Ni2 Pd1 Pt1 (No. 47), (110) facet, film thickness 8.7 Å | r2SCAN | work function 4.85 eV
C1 Ge1 Si2 (No. 8), (010) facet, film thickness 6.9 Å | PBE | mean NN distance 1.989 Å | film thickness measured between the outermost atomic centers 6.430 Å | min. internuclear distance 1.804 Å
Ga1 In2 P3 (No. 156), (11-20) facet, film thickness 4.1 Å | PBEsol | ionization potential (IP) 5.49 eV
Mo6C5 (C2/m), (110) surface, 8.8 Å film | PBEsol | work function 4.12 eV
NbSn2S4Se2 (Cm), sheet, 1 layer | PET-MAD-S 1.6 (machine-learned potential) (remark: doubtful: it includes the strain energy of another functional's geometry) | formation energy per atom -0.62 eV/atom
SnGe (F-43m), (110) surface, 10.8 Å film, hydrogen-capped | PBE+D3 | ionization potential (IP) 4.43 eV
anti-CdCl2-type Cs2O (No. 166), (11-20) facet, film thickness 14.4 Å | BLYP | theoretical band-gap energy 0.57 eV [experiment: bulk Cs2O (R-3m): band gap 2.0 eV (approximate)]
Al1 Cu2 Ti1 (No. 99), (110) facet, film thickness 10.3 Å | PBEsol | work function 4.08 eV